r2SCAN gives tetragonal Zr10MoBi5 (#97) a bulk modulus K of 108 GPa.